Calculated properties

Calculations on Y2Mn2GaSi (P4mm) (transition: Néel) with PBE linear response yield a linear-response Curie–Weiss temperature ΘCW of 535 K.